ωB97X-D3(BJ) gives gaseous AsFCl (name: chlorofluoroarsenic) a r(As-F) of 1.739 Å, a r(As-Cl) of 2.145 Å and an angle Cl-As-F of 98 degrees.

LAK on r2SCAN geometries predicts that an In atom (neighbours O at 2.12, 2.13, 2.18, 2.21, 2.29 and 2.39 Å; nearest metal Ga at 3.25 Å; 4.34 Å from the defect) at interstitial H (charge 0; as H on metal; nearest metals Ga at 2.1 Å, Ga at 2.5 Å, In at 2.5 Å, Ga at 2.6 Å and Ga at 3.1 Å) in amorphous ternary oxide containing indium and gallium in a mole ratio of 1 to 2 (remark: a learned potential made the glass; this form is never the stable one in HSE06) has a site-projected s spin magnetisation (PAW sphere) of 0.001 electrons, a p contribution to the atom's net spin in its projector augmented-wave (PAW) sphere of 0.002 electrons and a l = 2 spin population in the atom's PAW augmentation sphere of 0.001 electrons.

r2SCAN+rVV10 predicts that cation-deficient wurtzite AlN with 2.08% of cation sites vacant to compensate O on 6.25% of anion sites (epitaxial (0001) film, in-plane biaxial strain of +2%, Al47N45O3 supercell) (remark: this method missed its lab check) has a k_t² of 11.8 %.

PBEsol ΔSCF on r2SCAN+rVV10 geometries gives a surface Pt atom (bonded to 9 Pt, and to C of the adsorbate; 0.1 Å above the adsorbate-free surface's top heavy atom; one of 3 alike) beside the adsorbed product of the step Ru(dmbd)(CO)3 → Ru(dmbd)(CO)2* + CO* (dmbd = 2,3-dimethylbutadiene) on bare Pt(111) slab (0.94 nm⁻² coverage) (remark: its lab check passed, but had no case like this; the program warned about the relaxation's electronic state; the product may have lower forms) a Pt 4f7/2 core-level binding energy (CLBE, Fermi-level reference, aligned to one measured peak) of 71.16 eV and a Pt 4f7/2 CLS relative to the substrate component of 0.10 eV.